Relaxed structures from a DFT study of interstitial H next to interstitial O in SiGe (F-43m)

They can include metastable forms and reference structures, such as a clean host or a free molecule. Learned potentials proposed many of the starting structures, and made any amorphous part.

A periodic cell (Ge108HOSi108, charge -1), relaxed in HSE06:
218
Lattice="-0.0001 0 -16.6403 16.6402 0 0.0001 0 -16.6402 0" pbc="T T T"
Ge 0.01 -11.088 -16.628
Ge 13.869 -8.306 -16.626
Ge 0.001 -5.543 -16.637
Ge 11.091 -5.529 -16.622
Ge 13.863 -2.767 -16.635
Si 1.376 -15.251 -15.259
Si 6.929 -15.256 -15.264
Si 12.478 -15.253 -15.255
Si 4.15 -12.476 -15.282
Si 9.704 -12.48 -15.258
Si 15.254 -12.479 -15.253
Si 6.934 -9.706 -15.257
Si 12.479 -9.705 -15.252
Si 4.162 -6.934 -15.252
Si 9.706 -6.938 -15.257
Si 1.385 -4.157 -15.25
Si 6.933 -4.164 -15.258
Si 4.156 -1.387 -15.257
Si 9.705 -1.393 -15.266
Si 1.394 -9.702 -15.245
Si 15.256 -6.924 -15.242
Si 12.479 -4.151 -15.245
Si 15.247 -1.38 -15.249
Ge 13.86 -16.636 -13.859
Ge 5.504 -13.877 -13.908
Ge 11.084 -13.871 -13.87
Ge 16.636 -13.866 -13.863
Ge 2.787 -11.093 -13.872
Ge 8.315 -11.096 -13.87
Ge 13.866 -11.092 -13.867
Ge 0 -8.318 -13.862
Ge 5.547 -8.324 -13.866
Ge 11.089 -8.324 -13.865
Ge 8.317 -5.556 -13.871
Ge 2.77 -5.548 -13.867
Ge 13.863 -5.541 -13.861
Ge 5.541 -2.779 -13.873
Ge 11.087 -2.776 -13.869
Ge 16.631 -2.772 -13.866
Ge 2.756 -0.005 -13.875
Ge 8.315 -0.011 -13.882
Si 4.139 -15.259 -12.493
Si 9.699 -15.273 -12.494
Si 15.241 -15.242 -12.469
Si 1.398 -12.477 -12.492
Si 6.864 -12.479 -12.543
Si 12.477 -12.485 -12.487
Si 4.162 -9.706 -12.474
Si 9.708 -9.716 -12.472
Si 15.256 -9.71 -12.477
Si 1.384 -6.932 -12.475
Si 6.935 -6.941 -12.479
Si 12.479 -6.936 -12.481
Si 4.156 -4.163 -12.481
Si 9.705 -4.172 -12.487
Si 15.247 -4.155 -12.473
Si 1.372 -1.385 -12.479
Si 6.928 -1.395 -12.488
Si 12.467 -1.394 -12.487
Ge 8.209 -13.9 -11.205
Ge 16.63 -16.634 -11.087
Ge 2.767 -13.869 -11.094
Ge 13.865 -13.842 -11.08
Ge 0.019 -11.097 -11.105
Ge 5.549 -11.093 -11.087
Ge 11.089 -11.117 -11.087
Ge 2.773 -8.318 -11.09
Ge 8.322 -8.326 -11.087
Ge 13.856 -8.331 -11.093
Ge 5.545 -5.554 -11.097
Ge 11.092 -5.553 -11.092
Ge 16.63 -5.55 -11.091
Ge 2.756 -2.781 -11.099
Ge 8.314 -2.788 -11.105
Ge 13.86 -2.766 -11.089
Ge 5.518 -0.019 -11.112
Ge 11.109 -0.001 -11.095
Si 9.55 -12.504 -9.854
Si 6.894 -15.276 -9.729
Si 1.374 -15.245 -9.698
Si 12.49 -15.235 -9.688
Si 4.156 -12.481 -9.707
Si 15.264 -12.444 -9.707
Si 1.387 -9.703 -9.704
Si 6.949 -9.717 -9.688
Si 12.476 -9.711 -9.691
Si 4.162 -6.936 -9.704
Si 9.712 -6.942 -9.699
Si 15.246 -6.94 -9.703
Si 1.376 -4.165 -9.705
Si 6.929 -4.17 -9.709
Si 12.478 -4.162 -9.706
Si 4.139 -1.399 -9.712
Si 9.699 -1.401 -9.726
Si 15.241 -1.376 -9.695
Ge 10.694 -14.139 -8.592
Ge 8.208 -0.112 -8.354
Ge 13.865 -16.627 -8.295
Ge 5.543 -13.87 -8.324
Ge 16.621 -13.858 -8.311
Ge 2.771 -11.093 -8.317
Ge 8.352 -11.102 -8.307
Ge 13.954 -10.996 -8.316
Ge 0.021 -8.296 -8.312
Ge 5.551 -8.324 -8.32
Ge 11.088 -8.33 -8.302
Ge 2.769 -5.551 -8.322
Ge 8.318 -5.554 -8.32
Ge 13.864 -5.548 -8.316
Ge 5.504 -2.815 -8.33
Ge 11.084 -2.777 -8.324
Ge 16.636 -2.77 -8.319
Ge 2.767 0 -8.322
H 13.284 -13.67 -8.124
O 11.197 -12.918 -7.366
Si 12.771 -12.6 -7.052
Si 9.549 -15.401 -6.957
Si 4.156 -15.254 -6.935
Si 15.264 -15.254 -6.897
Si 1.379 -12.476 -6.929
Si 6.944 -12.489 -6.942
Si 9.791 -9.768 -6.882
Si 4.165 -9.71 -6.932
Si 15.287 -9.642 -6.901
Si 6.949 -6.952 -6.928
Si 1.399 -6.922 -6.928
Si 12.484 -6.936 -6.927
Si 4.149 -4.188 -6.929
Si 9.704 -4.165 -6.934
Si 15.254 -4.159 -6.932
Si 6.864 -1.45 -6.933
Si 1.398 -1.398 -6.931
Si 12.476 -1.394 -6.938
Ge 11.089 -16.633 -5.571
Ge 8.352 -13.854 -5.555
Ge 5.558 -11.098 -5.552
Ge 8.353 -8.354 -5.566
Ge 0.019 -0.012 -5.55
Ge 5.548 -16.634 -5.546
Ge 2.771 -13.863 -5.546
Ge 0.004 -11.08 -5.534
Ge 11.314 -11.095 -5.549
Ge 2.781 -8.318 -5.544
Ge 13.873 -8.291 -5.508
Ge 5.558 -5.559 -5.549
Ge 0.01 -5.535 -5.542
Ge 11.093 -5.549 -5.545
Ge 2.787 -2.778 -5.546
Ge 8.315 -2.776 -5.55
Ge 13.866 -2.773 -5.546
Ge 13.955 -13.863 -5.449
Si 1.387 -15.251 -4.157
Si 6.949 -15.235 -4.17
Si 12.476 -15.238 -4.164
Si 4.165 -12.478 -4.164
Si 9.791 -12.429 -4.221
Si 1.394 -9.699 -4.153
Si 6.952 -9.713 -4.167
Si 4.169 -6.936 -4.158
Si 9.709 -6.942 -4.161
Si 1.394 -4.151 -4.155
Si 6.934 -4.163 -4.159
Si 12.479 -4.159 -4.158
Si 4.162 -1.38 -4.159
Si 9.708 -1.378 -4.17
Si 15.257 -1.383 -4.163
Si 15.287 -12.448 -4.095
Si 12.482 -9.64 -4.094
Si 15.265 -6.908 -4.145
Ge 2.773 -16.637 -2.772
Ge 8.322 -16.633 -2.78
Ge 5.551 -13.866 -2.777
Ge 11.088 -13.849 -2.784
Ge 2.781 -11.091 -2.772
Ge 8.353 -11.113 -2.807
Ge 0.005 -8.312 -2.765
Ge 5.558 -8.327 -2.781
Ge 8.321 -5.553 -2.779
Ge 2.779 -5.546 -2.774
Ge 13.869 -5.532 -2.759
Ge 0 -2.768 -2.771
Ge 5.547 -2.773 -2.777
Ge 11.089 -2.771 -2.778
Ge 13.856 0 -2.784
Ge 0.021 -13.858 -2.749
Ge 13.873 -11.055 -2.744
Ge 11.1 -8.274 -2.727
Si 4.162 -15.251 -1.39
Si 9.712 -15.246 -1.395
Si 15.246 -15.25 -1.393
Si 1.399 -12.474 -1.375
Si 6.949 -12.475 -1.405
Si 12.484 -12.473 -1.39
Si 4.169 -9.705 -1.389
Si 9.709 -9.708 -1.396
Si 15.265 -9.691 -1.362
Si 1.393 -6.929 -1.382
Si 6.936 -6.937 -1.39
Si 12.484 -6.901 -1.354
Si 4.162 -4.158 -1.387
Si 9.706 -4.163 -1.392
Si 15.256 -4.149 -1.378
Si 1.384 -1.382 -1.385
Si 6.935 -1.385 -1.395
Si 12.479 -1.387 -1.39
Ge 11.092 -16.638 -0.006
Ge 16.63 -16.638 -0.004
Ge 2.769 -13.869 -0.004
Ge 8.318 -13.867 -0.007
Ge 13.865 -13.863 -0.001
Ge 5.558 -11.096 -0.012
Ge 11.094 -11.091 -0.002
Ge 2.779 -8.32 0
Ge 8.321 -8.326 -0.006
Ge 5.547 -5.55 -0.003
Ge 2.77 -2.773 -0.002
Ge 8.317 -2.778 -0.009
Ge 5.545 -0.003 -0.007

A periodic cell (Ge108HOSi108, charge +1), relaxed in HSE06:
218
Lattice="-0.0001 0 -16.6403 16.6402 0 0.0001 0 -16.6402 0" pbc="T T T"
Ge 0.013 -16.638 -16.638
Ge 8.341 -13.885 -16.627
Ge 0.006 -11.084 -16.636
Ge 11.097 -11.079 -16.636
Ge 0.003 -5.549 -16.638
Ge 13.877 -2.784 -16.616
O 11.392 -15.871 -15.58
Si 6.924 -15.259 -15.265
Si 4.162 -12.481 -15.255
Si 6.935 -9.708 -15.252
Si 9.702 -6.939 -15.254
Si 15.257 -6.933 -15.253
Si 1.387 -4.16 -15.252
Si 12.477 -4.177 -15.258
Si 9.556 -1.568 -15.304
Si 4.155 -1.39 -15.255
Si 1.393 -15.249 -15.248
Si 9.738 -12.473 -15.239
Si 15.275 -12.457 -15.231
Si 1.387 -9.707 -15.246
Si 12.485 -9.697 -15.246
Si 4.135 -6.959 -15.25
Si 6.86 -4.232 -15.249
Si 15.267 -1.372 -15.249
H 10.668 -15.865 -14.929
Si 12.718 -14.963 -14.942
Ge 0.02 -13.856 -13.854
Ge 5.548 -13.867 -13.869
Ge 2.782 -11.09 -13.865
Ge 8.325 -11.093 -13.866
Ge 0.013 -8.306 -13.863
Ge 5.547 -8.322 -13.866
Ge 11.093 -8.315 -13.862
Ge 8.315 -5.553 -13.869
Ge 13.87 -5.55 -13.865
Ge 2.777 -5.542 -13.866
Ge 0.002 -2.771 -13.863
Ge 5.546 -2.772 -13.87
Ge 11.093 -2.777 -13.892
Ge 2.776 0 -13.865
Ge 8.333 0 -13.9
Ge 13.964 -16.622 -13.783
Ge 13.888 -11.058 -13.849
Ge 11.155 -13.665 -13.69
Si 4.164 -15.253 -12.482
Si 9.744 -15.235 -12.483
Si 1.401 -12.469 -12.471
Si 6.933 -12.477 -12.486
Si 4.164 -9.704 -12.477
Si 9.708 -9.699 -12.474
Si 15.275 -9.682 -12.466
Si 1.394 -6.922 -12.475
Si 6.931 -6.934 -12.478
Si 12.482 -6.931 -12.477
Si 4.162 -4.155 -12.477
Si 9.707 -4.159 -12.488
Si 15.252 -4.157 -12.482
Si 1.39 -1.383 -12.476
Si 6.952 -1.388 -12.486
Si 12.475 -1.368 -12.494
Si 15.319 -15.226 -12.412
Si 12.542 -12.342 -12.335
Ge 11.104 -16.633 -11.087
Ge 2.782 -13.865 -11.09
Ge 8.322 -13.862 -11.104
Ge 0.01 -11.085 -11.085
Ge 5.549 -11.092 -11.094
Ge 2.776 -8.316 -11.092
Ge 8.316 -8.318 -11.092
Ge 13.872 -8.307 -11.083
Ge 0.001 -5.54 -11.092
Ge 5.546 -5.546 -11.095
Ge 11.092 -5.545 -11.097
Ge 2.773 -2.773 -11.092
Ge 8.328 -2.775 -11.095
Ge 13.859 -2.769 -11.107
Ge 0.034 0 -11.055
Ge 5.556 0.001 -11.104
Ge 13.895 -13.847 -11.048
Ge 11.087 -11.015 -11.014
Si 6.939 -15.253 -9.713
Si 1.407 -15.245 -9.688
Si 12.487 -15.245 -9.697
Si 4.165 -12.477 -9.706
Si 9.708 -12.477 -9.702
Si 15.278 -12.462 -9.674
Si 1.394 -9.7 -9.7
Si 6.933 -9.707 -9.707
Si 12.492 -9.658 -9.657
Si 4.161 -6.931 -9.706
Si 9.705 -6.931 -9.709
Si 15.258 -6.923 -9.701
Si 1.386 -4.156 -9.705
Si 6.933 -4.16 -9.712
Si 12.478 -4.156 -9.712
Si 4.166 -1.386 -9.715
Si 9.709 -1.384 -9.709
Si 15.248 -1.386 -9.71
Ge 0.017 -13.862 -8.302
Ge 5.55 -13.867 -8.325
Ge 11.094 -13.863 -8.316
Ge 2.777 -11.092 -8.317
Ge 8.315 -11.095 -8.32
Ge 13.873 -11.08 -8.302
Ge 0.001 -8.316 -8.316
Ge 5.545 -8.322 -8.321
Ge 11.089 -8.293 -8.295
Ge 2.77 -5.547 -8.322
Ge 8.316 -5.55 -8.327
Ge 13.865 -5.54 -8.32
Ge 5.544 -2.777 -8.328
Ge 11.094 -2.773 -8.324
Ge 16.633 -2.774 -8.323
Ge 2.781 -0.003 -8.322
Ge 8.32 0 -8.325
Ge 13.87 0.001 -8.317
Si 4.151 -15.25 -6.946
Si 9.703 -15.253 -6.938
Si 15.258 -15.253 -6.933
Si 1.397 -12.474 -6.919
Si 6.929 -12.479 -6.934
Si 12.481 -12.476 -6.931
Si 4.161 -9.706 -6.931
Si 9.705 -9.709 -6.936
Si 15.259 -9.698 -6.92
Si 1.386 -6.932 -6.931
Si 6.932 -6.937 -6.938
Si 12.482 -6.921 -6.923
Si 4.157 -4.162 -6.939
Si 9.704 -4.165 -6.945
Si 15.251 -4.159 -6.932
Si 1.383 -1.387 -6.943
Si 6.927 -1.388 -6.945
Si 12.48 -1.388 -6.937
Ge 8.314 -13.869 -5.553
Ge 13.87 -13.865 -5.552
Ge 8.314 -8.33 -5.553
Ge 5.539 -5.554 -5.555
Ge 11.084 -5.55 -5.552
Ge 2.759 -2.781 -5.558
Ge 8.308 -2.787 -5.566
Ge 0.004 0 -5.551
Ge 5.517 -0.01 -5.576
Ge 11.088 -0.004 -5.557
Ge 2.78 -13.867 -5.54
Ge 0.002 -11.091 -5.538
Ge 5.543 -11.097 -5.545
Ge 11.091 -11.094 -5.548
Ge 2.77 -8.323 -5.547
Ge 13.865 -8.315 -5.54
Ge 16.633 -5.549 -5.547
Ge 13.864 -2.772 -5.547
Si 1.386 -15.254 -4.16
Si 6.881 -15.25 -4.208
Si 12.477 -15.257 -4.178
Si 4.161 -12.479 -4.151
Si 9.702 -12.482 -4.164
Si 15.252 -12.482 -4.159
Si 1.386 -9.705 -4.154
Si 6.93 -9.714 -4.161
Si 12.477 -9.709 -4.16
Si 4.156 -6.939 -4.162
Si 9.702 -6.947 -4.171
Si 15.251 -6.932 -4.154
Si 1.379 -4.165 -4.164
Si 6.923 -4.169 -4.171
Si 12.48 -4.179 -4.177
Si 4.14 -1.392 -4.177
Si 9.692 -1.398 -4.188
Si 15.26 -1.389 -4.165
Ge 8.23 -0.032 -2.861
Ge 13.874 -16.626 -2.791
Ge 5.549 -13.867 -2.767
Ge 11.094 -13.879 -2.788
Ge 16.639 -13.866 -2.773
Ge 2.769 -11.096 -2.77
Ge 8.323 -11.096 -2.773
Ge 13.86 -11.1 -2.774
Ge 5.54 -8.331 -2.778
Ge 11.092 -8.322 -2.776
Ge 16.633 -8.325 -2.77
Ge 2.76 -5.558 -2.78
Ge 8.304 -5.571 -2.794
Ge 13.865 -5.544 -2.767
Ge 0.001 -2.773 -2.773
Ge 5.513 -2.793 -2.797
Ge 11.069 -2.812 -2.811
Ge 2.772 -0.001 -2.778
Si 9.599 -15.266 -1.514
Si 12.531 -1.461 -1.457
Si 4.155 -15.254 -1.391
Si 15.261 -15.261 -1.381
Si 1.383 -12.481 -1.382
Si 6.951 -12.487 -1.378
Si 12.462 -12.479 -1.385
Si 4.16 -9.716 -1.385
Si 9.705 -9.705 -1.388
Si 15.246 -9.712 -1.384
Si 1.381 -6.942 -1.386
Si 6.922 -6.948 -1.391
Si 12.479 -6.937 -1.388
Si 4.141 -4.175 -1.393
Si 9.689 -4.196 -1.405
Si 15.26 -4.159 -1.383
Si 1.39 -1.388 -1.389
Si 6.887 -1.407 -1.414
Ge 10.739 -0.369 -0.363
Ge 8.188 -2.9 -0.055
Ge 2.775 -13.866 0
Ge 13.903 -13.825 -0.016
Ge 5.554 -11.1 0.002
Ge 2.763 -8.336 -0.002
Ge 8.316 -8.323 -0.002
Ge 13.868 -8.318 0.002
Ge 5.499 -5.593 -0.012
Ge 11.086 -5.558 -0.005
Ge 2.771 -2.778 -0.001
Ge 5.536 -0.007 -0.008

A periodic cell (Ge108HOSi108, charge +1), relaxed in HSE06:
218
Lattice="-0.0001 0 -16.6403 16.6402 0 0.0001 0 -16.6402 0" pbc="T T T"
Ge 5.55 -16.634 -16.638
Ge 11.087 -16.636 -16.636
Ge 2.777 -8.308 -16.638
Ge 0.002 -5.542 -16.635
Ge 5.553 -5.517 -16.61
Ge 2.787 -2.768 -16.625
Ge 8.319 -2.771 -16.635
Ge 13.868 -2.772 -16.637
Si 12.517 -15.255 -15.29
Si 1.379 -15.239 -15.258
Si 6.937 -15.248 -15.255
Si 4.157 -12.468 -15.258
Si 9.716 -12.477 -15.261
Si 15.242 -12.468 -15.273
Si 1.387 -9.694 -15.257
Si 6.939 -9.701 -15.256
Si 12.476 -9.698 -15.259
Si 9.704 -6.927 -15.257
Si 15.254 -6.928 -15.253
Si 1.395 -4.157 -15.25
Si 12.482 -4.16 -15.253
Si 15.265 -1.388 -15.259
Si 4.165 -6.923 -15.248
Si 6.934 -4.112 -15.206
Si 4.169 -1.369 -15.236
Si 9.702 -1.39 -15.247
Ge 2.753 -16.638 -13.873
Ge 8.333 -16.619 -13.863
Ge 5.551 -13.854 -13.877
Ge 16.615 -13.859 -13.886
Ge 11.165 -13.849 -13.924
Ge 2.768 -11.085 -13.872
Ge 8.329 -11.086 -13.872
Ge 13.874 -11.076 -13.878
Ge 0.008 -8.306 -13.867
Ge 5.551 -8.316 -13.868
Ge 11.092 -8.311 -13.871
Ge 2.787 -5.532 -13.862
Ge 8.32 -5.542 -13.864
Ge 13.868 -5.544 -13.866
Ge 0.004 -2.775 -13.869
Ge 11.096 -2.773 -13.867
Ge 13.878 -0.002 -13.881
Ge 5.557 -2.692 -13.785
Si 9.825 -15.27 -12.572
Si 15.248 -15.25 -12.488
Si 4.089 -15.178 -12.511
Si 6.944 -12.48 -12.49
Si 12.502 -12.465 -12.49
Si 1.334 -12.448 -12.51
Si 4.163 -9.707 -12.487
Si 9.713 -9.699 -12.481
Si 15.248 -9.683 -12.487
Si 1.401 -6.925 -12.479
Si 6.933 -6.929 -12.479
Si 12.474 -6.923 -12.482
Si 9.702 -4.154 -12.483
Si 15.265 -4.165 -12.482
Si 4.169 -4.143 -12.462
Si 1.377 -1.382 -12.475
Si 12.506 -1.399 -12.493
Si 6.96 -1.261 -12.355
Ge 8.514 -13.817 -11.263
Ge 13.872 -13.861 -11.098
Ge 2.682 -13.839 -11.118
Ge 5.558 -11.09 -11.098
Ge 11.138 -11.056 -11.104
Ge 16.618 -11.071 -11.095
Ge 2.781 -8.318 -11.093
Ge 8.319 -8.318 -11.096
Ge 13.872 -8.296 -11.096
Ge 0.009 -5.548 -11.092
Ge 5.55 -5.544 -11.088
Ge 11.087 -5.542 -11.089
Ge 2.752 -2.78 -11.091
Ge 8.333 -2.769 -11.072
Ge 13.878 -2.787 -11.096
Ge 11.137 -0.012 -11.105
Ge 16.622 -0.002 -11.096
Ge 5.328 -16.575 -11.028
Si 4.041 -12.406 -9.777
Si 12.498 -15.255 -9.708
Si 1.349 -15.25 -9.704
O 5.91 -15.199 -9.653
Si 9.768 -12.453 -9.74
Si 15.246 -12.47 -9.707
Si 1.367 -9.683 -9.713
Si 6.931 -9.702 -9.706
Si 12.501 -9.682 -9.704
Si 4.162 -6.931 -9.704
Si 9.703 -6.934 -9.706
Si 15.266 -6.932 -9.706
Si 1.379 -4.165 -9.692
Si 6.937 -4.161 -9.701
Si 12.517 -4.197 -9.708
Si 9.825 -1.478 -9.723
Si 15.248 -1.395 -9.703
Si 4.089 -1.417 -9.631
Si 7.574 -15.062 -9.516
H 7.757 -14.009 -8.463
Ge 8.301 -11.13 -8.352
Ge 11.105 -13.874 -8.327
Ge 16.621 -13.858 -8.312
Ge 5.193 -13.806 -8.259
Ge 2.73 -11.051 -8.3
Ge 13.865 -11.087 -8.316
Ge 5.545 -8.317 -8.317
Ge 11.078 -8.332 -8.32
Ge 16.636 -8.312 -8.312
Ge 13.875 -5.578 -8.312
Ge 2.775 -5.548 -8.315
Ge 8.322 -5.548 -8.314
Ge 5.552 -2.783 -8.307
Ge 11.165 -2.83 -8.302
Ge 16.615 -2.793 -8.312
Ge 8.514 -0.169 -8.271
Ge 2.682 -0.024 -8.293
Ge 13.872 -0.005 -8.314
Si 6.877 -12.536 -6.989
Si 4.041 -15.323 -6.86
Si 9.768 -15.286 -6.906
Si 15.246 -15.254 -6.923
Si 1.367 -12.473 -6.927
Si 12.479 -12.48 -6.933
Si 4.156 -9.696 -6.927
Si 9.684 -9.735 -6.946
Si 15.251 -9.702 -6.929
Si 1.387 -6.931 -6.927
Si 6.933 -6.934 -6.929
Si 12.467 -6.948 -6.93
Si 4.158 -4.164 -6.922
Si 9.716 -4.167 -6.93
Si 15.243 -4.18 -6.921
Si 1.335 -1.416 -6.902
Si 6.944 -1.396 -6.934
Si 12.502 -1.397 -6.918
Ge 8.301 -13.898 -5.583
Ge 5.534 -11.105 -5.559
Ge 11.084 -11.1 -5.553
Ge 8.317 -8.331 -5.552
Ge 13.865 -13.863 -5.54
Ge 2.73 -13.847 -5.504
Ge 16.633 -11.083 -5.536
Ge 2.772 -8.312 -5.537
Ge 13.861 -8.322 -5.543
Ge 11.092 -5.554 -5.539
Ge 0.001 -5.55 -5.537
Ge 5.55 -5.547 -5.539
Ge 2.768 -2.778 -5.539
Ge 8.33 -2.778 -5.54
Ge 13.875 -2.784 -5.529
Ge 5.558 -0.004 -5.544
Ge 11.138 -0.01 -5.509
Ge 16.618 -0.001 -5.525
Si 6.931 -15.252 -4.156
Si 9.684 -12.493 -4.188
Si 15.25 -12.476 -4.156
Si 1.386 -9.701 -4.154
Si 6.927 -9.711 -4.164
Si 12.472 -9.711 -4.164
Si 4.161 -6.928 -4.151
Si 9.703 -6.943 -4.16
Si 15.249 -6.935 -4.157
Si 6.939 -4.162 -4.154
Si 12.476 -4.165 -4.152
Si 4.163 -1.393 -4.161
Si 9.714 -1.387 -4.153
Si 1.367 -15.26 -4.137
Si 12.501 -15.251 -4.135
Si 4.156 -12.473 -4.149
Si 1.387 -4.163 -4.148
Si 15.248 -1.393 -4.136
Ge 5.545 -13.864 -2.771
Ge 11.078 -13.867 -2.786
Ge 16.636 -13.859 -2.765
Ge 2.772 -11.084 -2.765
Ge 8.317 -11.099 -2.784
Ge 13.861 -11.09 -2.776
Ge 5.549 -8.313 -2.766
Ge 11.094 -8.321 -2.775
Ge 16.638 -8.316 -2.77
Ge 8.322 -5.551 -2.77
Ge 2.777 -5.544 -2.761
Ge 13.868 -5.547 -2.769
Ge 0.008 -2.773 -2.759
Ge 5.551 -2.775 -2.77
Ge 11.092 -2.777 -2.764
Ge 2.781 0 -2.772
Ge 8.319 -0.002 -2.772
Ge 13.872 -0.002 -2.749
Si 4.162 -15.25 -1.384
Si 9.703 -15.252 -1.388
Si 15.267 -15.252 -1.385
Si 1.387 -12.473 -1.384
Si 6.933 -12.476 -1.387
Si 12.467 -12.477 -1.401
Si 4.161 -9.697 -1.382
Si 9.703 -9.707 -1.397
Si 15.249 -9.704 -1.389
Si 1.385 -6.929 -1.383
Si 6.933 -6.918 -1.371
Si 12.48 -6.933 -1.387
Si 4.165 -4.154 -1.377
Si 9.704 -4.164 -1.381
Si 15.254 -4.159 -1.381
Si 1.401 -1.385 -1.379
Si 6.933 -1.386 -1.383
Si 12.474 -1.388 -1.376
Ge 2.775 -13.861 -0.001
Ge 8.322 -13.86 -0.002
Ge 13.875 -13.858 -0.031
Ge 0.001 -11.083 -0.003
Ge 5.55 -11.085 -0.001
Ge 11.092 -11.086 -0.008
Ge 8.322 -8.317 -0.004
Ge 13.868 -8.315 0
Ge 11.096 -5.546 0.001
Ge 0.009 0.001 -0.001
